Q: What does rev-vdW-DF2 give for *CoCl₂ + *SiCl₃ → *CoCl + *SiCl₄ on Si-terminated CoSi₂(111) (remark: further bonds break past the saddle)?
A: The length of the breaking Co-Cl bond in the transition state is 3.56 angstrom, the Cl–Si distance in the transition state, forming bond is 2.67 angstrom, the modulus of the imaginary harmonic frequency of the transition structure on a rigid slab is 117 cm⁻¹, the Bader charge on the adsorbate in the transition state (net) is -1.66 e and the ZPE(TS) − ZPE(reactant state) is -0.02 eV.

Task: estimate the PBE0-D3(BJ)//ωB97X-D3(BJ) result for gaseous SiH3(CF3) (name: (trifluoromethyl)silane) (remark: this method's mean absolute error is over its lab check's limit; the ion is at best metastable).
Answer: adiabatic EA -0.36 eV

Q: What does RPBE ΔSCF on r2SCAN+rVV10 geometries give for a surface Ru atom (bonded to O and 9 Ru, and to N of the adsorbate; 1.1 Å below the adsorbate-free surface's top heavy atom; one of 2 alike) beside reacted NF3 (split into FN (on Ru) and 2 × F (on Ru)) on (2×2)-O/Ru(0001) (0.25 ML, hcp hollow) (adsorbed at an areal density of 0.99/nm²) (remark: its lab check passed, but had no case like this; other products may be lower)?
A: The Ru 3d5/2 BE (vs. EF, one-point calibration to experiment) is 280.26 eV and the Ru 3d5/2 core-level shift with respect to the substrate line is 0.27 eV.

Q: What does scalar-relativistic r2SCAN give for an isolated pair of neutral Cs and Bi atoms (lowest electronic state found)?
A: The relative energy E_rel of the second-lowest vs. the lowest electronic configuration found at 2.8 Å is 0.52 eV and the relative energy E_rel of the second-lowest vs. the lowest electronic configuration found at 3 Å is 0.28 eV.

Task: estimate the transition-state theory on ωB97M-V//r2SCAN+rVV10 result for the reaction SiHCl(g) + H* → SiH2Cl* (insertion in a surface bond) at a surface Ge atom next to Si on hydrogen-passivated silicon (001) surface with 2×1 periodicity (periodic surface cell, 2.36 nm²) (remark: not checked against measurements; a lower path may exist).
Answer: log10(k/s⁻¹) from the adsorbed state at 800 °C 10.9 and log10(k/s⁻¹) from the adsorbed state at 1000 °C 11.2

Task: estimate the LAK + Landauer transport result for the 64° asymmetrical (7 5̄ 10)//(3 1̄ 22) boundary in C11b-structured WSi₂ (remark: the same calculation in r2SCAN missed its lab check on pure metals' clean boundaries; a lower structure may exist; sensitive to the cell, as the crystal has few channels).
Answer: area-specific resistance 14.3 fΩ m², mean probability of electron backscattering into the (7 5̄ 10) grain for incidence from that grain 66.6 %, mean probability of electron backscattering into the (3 1̄ 22) grain for incidence from that grain 67.1 % and Landauer–Büttiker conductance per unit area 0.04672 ×10¹⁵ S/m²

Q: What does DFT-HSE06 give for Ti-alloyed polar Pca2₁ Hf₀.₅Zr₀.₅O₂ with Ti on 18.8% of cation sites (stress-free, one Hf₁₃Zr₁₃Ti₆O₆₄ SQS, monodomain, 1 = long axis, 3 = polarization direction with fluorite as the nonpolar reference) (remark: not checked against measurements)?
A: The stiffness matrix element C44 is 80 GPa, the stiffness matrix element C55 is 25 GPa and the stiffness matrix element C66 is 91 GPa.

Task: estimate the ωB97M(2)//PBE0-D3(BJ) result for the gas-phase reaction GeMe4 → GeMe3 + Me.
Answer: bond strength as the dissociation enthalpy at T = 298 K 344.4 kJ mol⁻¹

Q: What does one-shot HSE06 on r2SCAN+rVV10 orbitals and geometries give for a free-standing (100) film of 6 cation layers cut from cubic (fluorite, Fm-3m) CeO2 (with 4 H2O taken up on each face per 29 Å² cell) (remark: the same calculation in r2SCAN+rVV10 missed its lab check)?
A: The surface energy (mean of both faces, relative to the crystal and free H2O at 0 K) is -0.53 J/m2 and the binding energy per adsorbed H₂O relative to the pristine film (negative for favorable binding) is -0.937 eV.

Task: estimate the DFT-r2SCAN result for polar orthorhombic Hf₀.₅Zr₀.₅O₂ (space group 29) with cation-site Fe at 6.25% and compensating O vacancies on 1.56% of the O sublattice (fully relaxed at zero stress, one Hf₁₅Zr₁₅Fe₂O₆₃ special quasirandom structure, uniform switching path that exchanges the polar and spacer layers) (remark: the same calculation in r2SCAN+rVV10 missed its lab check; another path to the same state is lower; real films switch at far lower fields).
Answer: intrinsic coercive field from max. dE/dP along the path, forward switching 12.3 MV/cm and Ec,int from the path's maximum slope, backward direction 10.1 MV/cm

Task: estimate the r2SCAN ΔSCF on r2SCAN+rVV10 geometries result for a Cl atom (bonded to Hf, and to In of the surface) of intact adsorbed HfCl4 on clean surface of InGaZnO₄ in the amorphous phase (adsorbed at an areal density of 0.86/nm²) (remark: its lab check passed, but had no case like this; one small patch, and a learned potential made the glass).
Answer: Cl 2p3/2 binding energy (referenced to the vacuum level of the adsorbate-free surface, calibrated to one measured line) 204.84 eV

Q: What does DFT-HSE06 give for (Mg, Ta)-codoped w-AlN with Mg on 16.7% and Ta on 8.33% of cation sites (stress-free, Al₃₆Mg₈Ta₄N₄₈ SQS supercell, one configuration, monodomain) (remark: not checked against measurements)?
A: The stress-form piezoelectric constant (e33) is 1.81 C/m², the stress-form piezoelectric constant (e31) is -0.56 C/m², the stress-form piezoelectric constant (e15) is -0.27 C/m² and the e31,f is -1.28 C/m².

Task: estimate the PBEsol with a finer k-mesh on r2SCAN+rVV10 geometries result for (0001)-oriented wurtzite Al₀.₆₇Sc₀.₃₃N between short-circuited titanium-terminated TiN(111) electrodes (ferroelectric: 6 cation layers, single domain, ordering: zigzag minority-cation chains, electrodes: rock-salt TiN strained to the ferroelectric, interfaces: abrupt) (remark: the same calculation in HSE06 missed its lab check; the electrode is strained by up to 5.6%; the film is so thin that its interfaces distort its middle; a band edge may be pinned at the Fermi level).
Answer: EC − EF at the interface that the polarisation points away from 0.22 eV, n-type Schottky barrier with polarisation pointing towards the interface 1.51 eV, hole barrier height for polarization directed away from the interface 2.55 eV and p-type SBH (polarization into the interface) 1.26 eV

Q: What does r2SCAN+rVV10 give for H2O adsorbed on a full inhibitor layer of 3-hexyne (bound by hexyne + H* → C6H11*; 2.8 per nm²) on Cu₂O(100) with 5.6 bridging OH per 100 Å² (model for the native oxide on copper) (simulation cell cross-section 1.43 nm²)?
A: The change in the cell's dipole moment on adsorption (positive if its positive end points outward) is 0.03 e Å, the ZPE correction to the adsorption energy is 0.10 eV and the ΔS_ads^harm at 250 °C, 1 bar is -142 J/(mol K).

Task: estimate the LAK on r2SCAN geometries result for an O atom (neighbours Zn at 2.12 Å (which has 4 O), In at 2.13 Å (5 O), In at 2.16 Å (5 O), Zn at 2.17 Å (5 O); 2.27 Å from the defect) at an O vacancy (charge +2; the missing O was bonded to 1 In and 3 Zn; nearest metals Zn at 2.0 Å, In at 2.3 Å, Zn at 2.4 Å, Zn at 2.5 Å and In at 3.6 Å) in amorphous In-Ga-Zn oxide (In:Ga:Zn = 5:1:6) (remark: such values missed their lab check; a learned potential made the glass).
Answer: C_Q (e²qQ/h) of ¹⁷O -2.54 MHz and EFG tensor asymmetry 0.53

Q: What does r2SCAN on r2SCAN+rVV10 geometries give for a C atom (bonded to 2 N, and to Mo of the surface) of intact adsorbed 1,3-dimethylimidazol-2-ylidene on Mo(110) surface with a 1/2 ML (2×1) oxygen overlayer in threefold sites (adsorbed at an areal density of 0.89/nm²)?
A: The Bader atomic charge q(C) in the electronic ground state is 0.74 e, the final-state partial charge on C from Bader analysis, including the charge of the core hole is -0.17 e and the number of electrons gained by the adsorbate on core-hole formation from Bader analysis, which overestimates the charge transfer is 0.79.

Task: estimate the rev-vdW-DF2 with spin-orbit coupling result for a bilayer of MoSSe (S-Mo-Se from the bottom) on MoSSe (Se-Mo-S from the bottom) in AbA CbC stacking (sites lettered from the bottom, anions in capitals) (remark: not checked against measurements).
Answer: calculated E_gap 0.93 eV

Q: What does r2SCAN+rVV10 give for polar orthorhombic Hf₀.₅Zr₀.₅O₂ (space group 29) with cation-site La at 6.25% and compensating O vacancies on 1.56% of the O sublattice ((001) film, +3% epitaxial strain, one Hf₁₅Zr₁₅La₂O₆₃ SQS supercell)?
A: The mean BEC of La is 4.25 e, the mean BEC of Hf is 5.23 e, the mean BEC of Zr is 5.28 e and the mean BEC of O is -2.64 e.

Q: What does ωB97M-V/SMD//B3LYP-D4 give for the intermediate in the aqueous cleavage of the Si-O bond of Si(CH3)2(OH)-OH (a cluster model of a low-k organosilicate) by HF (3 further explicit waters, etchant at 1 mol/L, associative path; at this point: adduct)?
A: The Wiberg bond order between the central Si and the leaving O is 0.63, the IAO atomic charge at the Si centre is 1.72 e, the net atomic charge of the leaving O from IAO population analysis is -0.82 e and the Wiberg index of the Si–F bond just formed is 0.44.

Q: What does RPBE on r2SCAN geometries give for Cu solute in HfC in #225 (Δμi ≤ 0 and vacancy E_f ≥ 0 as the only bounds on the rich limits, no limits from other compounds) (remark: the same calculation in r2SCAN missed its lab check)?
A: The equilibrium Ea for C-vacancy-assisted diffusion from the ground-state site, Hf-rich is 3.08 eV and the C-rich equilibrium activation enthalpy of diffusion via V_C, with its most stable site as the zero of energy is 4.20 eV.

Task: estimate the r2SCAN+rVV10 result for Al,Si-codoped m-HfO₂ (P21/c), 6.25% Al and 3.12% Si per cation site, compensating V_O on 1.56% of O sites (relaxed lattice parameters and positions (zero stress), one Hf₂₉Al₂SiO₆₃ SQS, no configurational averaging) (remark: not checked against measurements).
Answer: shortest axis of the pseudocubic unit cell 5.090 angstrom, middle pseudocubic lattice parameter 5.105 angstrom and largest of the three pseudocubic cell lengths 5.302 angstrom

Q: What does rev-vdW-DF2 give for a supported Ir_5 cluster on bare m-HfO₂(1̄11) (best structure from the search, no reaction with the substrate) (remark: the same calculation in r2SCAN+rVV10 missed its lab check)?
A: The energy per atom relative to the bulk metal is 2.44 eV and the average energy per atom needed to remove all atoms of the cluster from the surface to vacuum as free atoms is 5.27 eV.

Task: estimate the CCSD(T)//ωB97X-D3(BJ) result for the gas-phase reaction MoO2Br2 + Si(CH3)(OSiH3)3 → MoO2(CH3)Br + SiBr(OSiH3)3 (second reactant: a molecular model of a methyl; surface modeled: a low-k organosilicate) (remark: not checked against measurements).
Answer: molar reaction enthalpy ΔrH at T = 298 K 42.9 kJ mol⁻¹

Task: estimate the r2SCAN+rVV10 result for HF adsorbed on hydroxylated β-Ga2O3(010), with 5.8 terminal OH and 5.8 bridging OH per nm² (coverage 0.73 per nm², reacted: split into F (on Ga) and OH2 (with OH from the surface, unbound), 1 F-H bond opened) (remark: not checked against measurements; other products may be lower).
Answer: ΔE_ads, reactive, from the gas phase (exothermic < 0) -1.23 eV

Task: estimate the DFT-r2SCAN result for the carbon-hydrogen pair (Cᵢ–Hᵢ) in diamond (C) (charge -1, Cs symmetry, local vibrational mode: the 4th highest of 7 found about its light atoms, a bend or wag of H across its bond to C).
Answer: kinetic energy distribution (KED) fraction for the H atom in the defect 0.88, fraction of the mode's kinetic energy on one C atom 1.44 Å from the defect C (larger fraction of 2 such atoms) 0.04, fraction of the mode's kinetic energy on a C atom 1.44 Å from the defect C (smaller fraction of 2 such atoms) 0.03 and angle between ⟨110⟩ and the displacement of the defect H atom 10 °

Q: What does r2SCAN+rVV10 give for the reaction BuSH → SBu* + H* (by S-H scission; BuSH = butanethiol) on hydroxylated hexagonal La2O3(0001), with 10.0 OH per nm² (1.20 nm² cell) (remark: the slab has a lower form; the surface has many forms, and lower ones may exist)?
A: The interatomic distance across the newly formed H–O bond in the relaxed product is 0.99 angstrom and the interatomic distance across the newly formed S–La bond in the relaxed product is 3.19 angstrom.

Q: What does DFT-r2SCAN give for SnO2 (P42/mnm) with Nb on 4.17% of the Sn sites (1.1×10²¹ cm⁻³) (periodic array of neutral dopants, at the undoped r2SCAN lattice, no spin-orbit coupling) (remark: the same calculation in HSE06 missed its lab check; dopant states pin the Fermi level, so the carrier count is an estimate)?
A: The calculated ΔEg on doping (host-like band edges) is 0.162 eV.

Task: estimate the rev-vdW-DF2 result for the reaction CH3CH* → CH3* + CH* on Si-terminated IrSi(011) (axes b < a < c) (remark: this method missed its lab check).
Answer: energy barrier for the surface reaction from the adsorbed initial state 1.93 eV

Q: What does r2SCAN with half a core hole give for an O atom (neighbours Zn at 1.98 Å (which has 4 O), In at 2.12 Å (5 O), In at 2.17 Å (5 O), In at 2.26 Å (6 O)) in amorphous indium gallium zinc oxide with an atomic ratio of In:Ga:Zn = 5:1:3 (undefected host, quenched structure no. 4, broadening width 1 eV, energies corrected to reproduce the experimental peak in ZnO) (remark: such values missed their lab check; a learned potential made the glass)?
A: The oxygen K-edge XAS onset (0.25 Mb cross-section threshold) is 531.76 eV, the absorption-weighted mean photon energy ⟨E⟩ at the O K edge from 528 to 548 eV is 538.39 eV, the O K-edge XAS peak position (1st of 2 peaks) is 534.2 eV and the energy of the 2nd of 2 peaks in the O K-edge XANES is 540.4 eV.

Q: What does ωB97M-V/SMD//B3LYP-D4 with no outer waters give for the [Ni(C₃H₄N₂)₂(H₂O)₄]²⁺ complex in water (octahedral, triplet, ligand bound by 2 ring N, protonated at ring N ×2; ligand, in any protonation state: pyrazole)?
A: The partial charge on Ni from IAO population analysis is 1.37 e, the mean intrinsic atomic orbital charge per pyrazole ligand is 0.13 e, the average H2O ligand charge (IAO) is 0.09 e, the IAO charge on the most positive H is 0.435 e and the Ni atomic spin density is 1.76.

Task: estimate the r2SCAN+rVV10 result for the reaction Si-OH + NH3 → Si-NH2 + H2O of one molecule with one Si-OH bond in amorphous SiO₂ network averaging 1/6 OH group per Si atom (model stoichiometry Si₃₆O₇₅H₆) (attack at Si in 4-fold O coordination, leaving O attached to 1 H and 1 Si with a bond angle of 131°, at one 1.61 Å bond selected for a low-energy TS) (remark: this method missed its lab check on reaction energies; the glass is a bond-switching model).
Answer: reaction energy (relative to the gas-phase molecule and pristine glass, by-product in the gas phase, negative if exothermic) 0.65 eV

Task: estimate the PW6B95-D3(BJ)//ωB97X-D3(BJ) result for the gas-phase silylation MoHCp(CO)3 + SiH4 → Mo(SiH3)Cp(CO)3 + H2 (remark: not checked against measurements).
Answer: molar reaction enthalpy ΔrH at T = 298 K -34.2 kJ mol⁻¹